Simulation summary

1. zirconium disilicide (space group #63), molybdenum incorporated on the zirconium sublattice: DFT-r2SCAN Mo Bader charge 0.41 e, atomic magnetic moment of molybdenum 0 Bohr magnetons, Ω_rel -8.3 Å^3, nearest Mo–Si separation 2.65 Å
2. Mo at the Σ5 CSL twist boundary on the (001) plane of fcc Ir, dopant on Ir site, 2.71 dopant atoms/nm²: r2SCAN + Landauer transport (remark: this method missed its lab check on pure metals' clean boundaries; may not be converged) increase in resistance-area product over the clean boundary 0.122 fΩ m², areal resistance 0.726 fΩ m², mean electron reflection probability 59.5 %, G/A (Landauer) 0.8201 ×10¹⁵ S/m²
3. aqueous cleavage of the Si-Si bond of SiH(OH)-SiH2 in the ring SiH(OH)(SiH2)5 (a cluster model of amorphous silicon) by HF, with 3 extra explicit water molecules and 1 M etchant, via an associative route: r2SCAN-D4/SMD//B3LYP-D4 (remark: this method missed its lab check; the change with temperature is unreliable) per-bond log10 TST rate (rate in s⁻¹) for 1 M etchant at T = 80 °C -0.2
4. clean Pd(111), surface Pd atom (bonded to 9 Pd, and to Br of the adsorbate; level with the adsorbate-free surface's top heavy atom; one of 3 alike) beside reacted HBr (split into Br (on Pd) and H (on Pd)), coverage 0.95 × 10¹⁴ cm⁻²: RPBE ΔSCF on r2SCAN+rVV10 geometries (remark: other products may be lower) Pd 3d5/2 BE (vs. E_F, one-point calibration to experiment) 335.06 eV, Pd 3d5/2 BE shift from the substrate signal -0.03 eV
5. amorphous In-Ga-Zn oxide (In:Ga:Zn = 2:3:1), O atom (bonded to 2 In and 1 Ga at 1.83 to 2.10 Å), defect-free, quenched sample 4: HSE06 on r2SCAN geometries (remark: such values missed their lab check; a learned potential made the glass) nuclear quadrupole coupling constant C_Q of ¹⁷O 5.91 MHz
6. α-cristobalite SiO2(101) with 4.9 single silanols per nm², band of the C-H stretch of CH bonded to two C and O (2 modes per cell) at the reacting site after the step O-SiMe3* + [AlMe2(OiPr)]2 → O-Al2Me3(OiPr)2* + SiMe4 (earlier: SiMe3(NMe2) binds at O-H and loses NMe2 as HNMe2), 1.6 nm² cell: r2SCAN+rVV10 (remark: the product may have lower forms) average bond length for the stretching mode 1.097 Å, longitudinal interatomic force constant (Cartesian IFC) of the bond 28.7 eV/Å²
7. perovskite CaTiO3 with 4 Sr for Ca and 4 Hf for Ti in 8 formula units, one quasi-random cell, stress-free, space group P1: r2SCAN+rVV10 (remark: not checked against measurements) O character of the VBM 0.97, CBM Ti fraction 0.84, CBM Hf fraction 0.07, CBM O fraction 0.06
8. Mo substituting for Al at the Σ3 (111)[1-10] symmetric tilt grain boundary in CsCl-type IrAl, one solute atom per 0.62 nm²: DFT-r2SCAN (remark: not checked against measurements; the fracture surfaces are metastable) Rice-Wang change in cleavage work per impurity atom (negative when embrittling), impurity left in place on cleavage 1.48 eV, change in work of separation per unit area (solute left in its as-cleaved position) 0.38 J/m², surface segregation energy from a substitutional site in bulk IrAl, solute left at its as-cleaved site (negative if bound) -0.89 eV
9. amorphous Ga2O3, O atom (bonded to 3 Ga; to 4 Ga without the defect; 2.36 Å from the defect) at interstitial H (charge -1; as a hydroxyl; nearest metals Ga at 2.3 Å, Ga at 2.3 Å, Ga at 2.4 Å, Ga at 2.5 Å and Ga at 2.9 Å): DFT-r2SCAN (remark: such values missed their lab check; a learned potential made the glass; metals trap two of the electrons; includes a lasting rearrangement of the glass) nuclear quadrupole coupling constant C_Q of ¹⁷O 4.26 MHz, asymmetry parameter η of the electric field gradient tensor 0.24
10. gas-phase reaction MoCp2 + SiH(OSiH3)3 → MoH(Si(OSiH3)3)Cp2, second reactant: a molecular model of a hydride; surface modeled: silica: transition-state theory with Eckart tunneling on r2SCAN-D4//ωB97X-D3(BJ) (remark: not checked against measurements; spin-contaminated; needs a change of spin, so may be far slower; another path, which needs no crossing of spins, may set the rate) singlet-channel log₁₀[k_∞(100 °C)/(cm³ molecule⁻¹ s⁻¹)] -17.5, singlet-channel log₁₀[k_∞(200 °C)/(cm³ molecule⁻¹ s⁻¹)] -17.1, singlet-channel log₁₀[k_∞(300 °C)/(cm³ molecule⁻¹ s⁻¹)] -16.7, singlet-channel log₁₀[k_∞(400 °C)/(cm³ molecule⁻¹ s⁻¹)] -16.5
11. oxygen vacancy near the a-Al2O3/β-Ga2O3(-201) interface, site in the amorphous Al2O3 film, 5.0 Å off interface 1, CN = 3 (Al): HISS (remark: one site in one model; a lower structure may be missing; the same calculation in HSE06 missed its lab check) effective correlation energy U_eff at charge state +1 -0.91 eV
12. amorphous indium zinc oxide with an atomic In:Zn ratio of 1:5, Zn atom (bonded to 4 O; to 3 O without the defect; 2.37 Å from the defect) at interstitial H (charge -1; as a hydroxyl; nearest metals Zn at 2.2 Å, Zn at 2.3 Å, Zn at 2.4 Å, Zn at 2.4 Å and Zn at 2.5 Å): HSE06 on r2SCAN geometries (remark: such values missed their lab check; a learned potential made the glass; metals trap two of the electrons, and in HSE06 such forms are almost never as stable as charge +1; includes a lasting rearrangement of the glass) ⁶⁷Zn C_Q 30.1 MHz
13. Ce-doped antipolar orthorhombic Pbca HfO2 with 12.5% of the cation sites occupied by Ce, +2% biaxial strain relative to the polar phase's (001) plane, lowest-energy orientation for this phase, one Hf28Ce4O64 SQS cell: HSE06 on r2SCAN+rVV10 geometries (remark: not checked against measurements) offset of the highest occupied level from that of the polar Pca2_1 film, aligned at the anions -0.09 eV, ΔE_CBM vs polar Pca21 film (anion alignment) 0.03 eV
14. monoclinic ZrO2 (space group P21/c), C on O's site next to Y on Zr's site, charge 0, at a 3-fold site of O, C1 symmetry: HSE06 at r2SCAN's lattice C-O bond distance at the defect site 1.435 Å
15. zinc-blende Si0.5Ge0.5, defect pair of tin incorporated on the germanium sublattice and a missing silicon atom, an ordered alloy, charge +1, spin 1/2, about Cs symmetry, nucleus: Si with 4 Ge at 2.39 to 2.42 Å, 6.01 Å from the atom with the most spin, mean of 2 alike: DFT-HSE06 (remark: sensitive to the k-mesh; the isotropic part lacks core polarization) ²⁹Si HFC A_xx (principal value of smallest magnitude) -0.02 MHz, ²⁹Si principal hyperfine coupling constant (intermediate in magnitude) -0.58 MHz, largest-magnitude principal value of the ²⁹Si hyperfine tensor -10.1 MHz
16. wurtzite aluminum nitride (space group #186), defect pair of gallium incorporated on the aluminum sublattice and magnesium incorporated on the aluminum sublattice, charge 0, spin 1/2, about Cs symmetry, nucleus: N with 3 Al at 1.84 to 1.88 Å and 1 Mg at 1.99 Å, 3.31 Å from the atom with the most spin, mean of 2 alike: r2SCAN on HSE06 geometries integrated spin magnetization in the atom's Voronoi volume 0.051 electrons